Computed values

crystal & case & method & remark & calculated first moment of the P p gap-state energy referenced to the VBM [eV] & calculated P p in-gap band minimum above the valence-band edge [eV] & calculated top of the in-gap P p band, measured from the valence band maximum [eV] & occupation of the P p level between the VBM and CBM [%] & share on P of the P p level in the gap [%] \\
\hline
AlN:P (P63mc, [P] = 1.3×10²¹ cm⁻³, 2.78% of N sites) & periodic charge-neutral doping, pristine r2SCAN lattice constants, SOC not included & LAK on r2SCAN geometries & not checked against measurements; the valence band edge is ill-defined & 0.49 & 0.15 & 0.73 & 100 & 36 \\